compound	case	method	remark	result
O interstitial in amorphous InGaZnO$_{4}$	at a site where it rests at charge 0 as a peroxide ion, with O bonded to Ga at 2.00 Å, Zn at 2.28 Å, and O bonded to Ga at 1.93 Å, Zn at 2.14 Å, In at 2.43 Å	HSE06 hybrid DFT	a learned potential made the glass; not checked against measurements, and a related check on crystals missed; a single hole may be bound too weakly; one site in one model; includes a lasting rearrangement of the glass; a lower form of another sort isn't counted	(-/2-) charge transition level below the CBM 1.50 eV; (-/2-) charge transition level above the VBM 0.85 eV
O-site vacancy in amorphous quaternary In–Ga–Zn–O, In:Ga:Zn = 5:1:3	N = 168 atoms, sample 4	DD-PBE0	a learned potential made the glass; not checked against measurements; corrected for the glass's own relaxation	defect level +2/0 below E$_{C}$ (positive = below the CBM), with each charge state at its minimum-energy site -0.15 eV
substitutional nitrogen impurity (N_O) in amorphous Ga$_{2}$O$_{3}$	3-fold O site, pre-defect bonds to Ga of 1.86/1.89/1.96 Å	r2SCAN meta-GGA	a learned potential made the glass; not checked against measurements, and a related check on crystals missed; the RPA puts such levels lower in energy; one site in one model	(+/-) charge transition level below the CBM 1.59 eV
N on O's site in amorphous In-Ga oxide (In:Ga = 2:1)	at an O site originally bonded to In at 2.08 Å, In at 2.14 Å, In at 2.15 Å, In at 2.40 Å	HISS	a learned potential made the glass; not checked against measurements, and a related check on crystals missed; one site in one model	(+/-) charge transition level below the CBM 1.41 eV; (+/-) charge transition level above the VBM 2.09 eV
self-trapped holes (a peroxide at charge +2) in amorphous In-Zn oxide (In:Zn = 1:2)	on atoms within a few Å of an O site at the top of the valence band, originally bonded to Zn at 1.87 Å, Zn at 1.90 Å, Zn at 1.92 Å	HSE06 hybrid DFT	a learned potential made the glass; not checked against measurements, and a related check on crystals missed; one site in one model	(2+/0) charge transition level below the CBM 1.23 eV; (2+/0) charge transition level above the VBM 0.82 eV
interstitial H in non-crystalline In-Zn oxide of metal ratio In:Zn = 5:1	mean over samples	HISS	a learned potential made the glass; not checked against measurements; some of its traps are shallow in r2SCAN, and may ionise in a larger cell	defect level +1/-1 below E$_{C}$ (positive = below the CBM), with each charge state at its minimum-energy site -0.62 eV
an interstitial O2 molecule in amorphous In-Ga-Zn oxide (In:Ga:Zn = 1:1:2)	at a site beside a void where it rests at charge 0 as a triplet O2 molecule, with O bonded to no metal, and O bonded to no metal	r2SCAN meta-GGA	a learned potential made the glass; not checked against measurements, and a related check on crystals missed; one site in one model; includes a lasting rearrangement of the glass	(0/2-) charge transition level below the CBM 0.60 eV; (-/2-) charge transition level below the CBM 0.87 eV
interstitial O in non-crystalline Ga-Zn oxide of metal ratio Ga:Zn = 1:5	at a site where it rests at charge 0 as a peroxide ion, with O bonded to Ga at 1.93 Å, Zn at 2.03 Å, Zn at 2.18 Å, and O bonded to Zn at 2.07 Å, Ga at 2.25 Å	DD-PBE0	a learned potential made the glass; not checked against measurements, and a related check on crystals missed; one site in one model	(0/2-) charge transition level below the CBM 1.69 eV; (0/2-) charge transition level above the VBM 1.91 eV
interstitial O in amorphous In-Ga-Zn oxide (In:Ga:Zn = 1:3:6)	at a site where it rests at charge 0 as a peroxide ion, with O bonded to Zn at 1.96 Å, Zn at 1.98 Å, and O bonded to Zn at 2.01 Å, Zn at 2.07 Å	DD-PBE0	a learned potential made the glass; not checked against measurements, and a related check on crystals missed; one site in one model; includes a lasting rearrangement of the glass	(0/2-) charge transition level below the CBM 1.57 eV; (0/2-) charge transition level above the VBM 2.22 eV
O-site vacancy in amorphous quaternary In–Ga–Zn–O, In:Ga:Zn = 1:1:4	N = 156 atoms, sample 3	HSE06 (relaxed in HSE06)	a learned potential made the glass; not checked against measurements; the RPA puts such levels lower in energy	defect level +2/0 below E$_{C}$ (positive = below the CBM), with each charge state at its minimum-energy site 0.04 eV
interstitial O in amorphous In-Ga-Zn oxide (In:Ga:Zn = 2:1:2)	at a site where it rests at charge 0 as a peroxide ion, with O bonded to Ga at 1.93 Å, In at 2.32 Å, In at 2.50 Å, and O bonded to Ga at 1.99 Å, Zn at 2.05 Å	HISS	a learned potential made the glass; not checked against measurements, and a related check on crystals missed; one site in one model; includes a lasting rearrangement of the glass	(0/2-) charge transition level below the CBM 1.06 eV; (0/2-) charge transition level above the VBM 2.08 eV
self-trapped holes (a peroxide at charge +2) in amorphous In-Ga-Zn oxide (In:Ga:Zn = 2:3:1)	on atoms within a few Å of an O site at the top of the valence band, originally bonded to Ga at 1.90 Å, Zn at 1.96 Å, In at 2.09 Å	HSE06 hybrid DFT	a learned potential made the glass; not checked against measurements, and a related check on crystals missed; one site in one model	(2+/0) charge transition level below the CBM 1.83 eV; (2+/0) charge transition level above the VBM 1.00 eV
O interstitial in amorphous In-Ga-Zn-O (In:Ga:Zn = 3:2:1)	at a site where it rests at charge 0 as a peroxide ion, with O bonded to In at 2.14 Å, In at 2.14 Å, and O bonded to Zn at 1.96 Å, In at 2.24 Å, Zn at 2.30 Å	DD-PBE0	a learned potential made the glass; not checked against measurements, and a related check on crystals missed; a single hole may be bound too weakly; one site in one model	(0/-) charge transition level below the CBM 1.37 eV; (-/2-) charge transition level below the CBM 1.50 eV; (0/-) charge transition level above the VBM 1.91 eV; (-/2-) charge transition level above the VBM 1.78 eV
F-doped amorphous In-Ga-O (one F_O, In:Ga = 1:1)	at an O site originally bonded to Ga at 1.82 Å, In at 2.03 Å, Ga at 2.11 Å	HSE06 (relaxed in HSE06)	a learned potential made the glass; not checked against measurements; one site in one model; the ion has left its site, so it's more like an interstitial near a neutral vacancy; includes a lasting rearrangement of the glass	(+/-) charge transition level below the CBM -0.49 eV
free-standing hexagonal BN monolayer with one B atom replaced by In	-	r2SCAN+rVV10 + spin-orbit coupling	the conduction band edge is a weakly bound state; such values missed their lab check	(0/-) charge transition level below the CBM 2.75 eV
N occupying the oxygen site in amorphous 10:1:1 In-Ga-Zn oxide	oxygen site, original nearest neighbors: Zn 2.03 Å, In 2.13 Å, In 2.16 Å, In 2.37 Å	HSE06 hybrid DFT	a learned potential made the glass; not checked against measurements, and a related check on crystals missed; a single hole may be bound too weakly; one site in one model	(0/-) charge transition level below the CBM 0.66 eV; (0/-) charge transition level above the VBM 1.35 eV